With LAK ΔSCF on r2SCAN geometries, we obtain for a Zn atom (neighbours O at 1.96, 2.00, 2.06 and 2.22 Å; H at 1.74 Å; nearest metal In at 2.86 Å; 1.74 Å from the defect) at an O vacancy with one H 2.4 Å away (charge -1; as H on metal; the missing O was bonded to 2 Ga and 1 Zn; the metals nearest to the vacant site are Zn at 1.4 Å, Ga at 1.4 Å, Ga at 2.0 Å, Zn at 3.4 Å and Zn at 3.7 Å) in amorphous InGaZnO4 quenched at 3 K/ps (remark: not checked against measurements; a learned potential made the glass; it may ionize in a larger cell; metals trap two of the electrons, and in HSE06 such forms are almost never as stable as charge +1; without the cell's charged background, about 0.2 eV higher per unit of positive charge) a Zn 2p binding energy relative to the average for zinc in the defect-free film of -0.43 eV.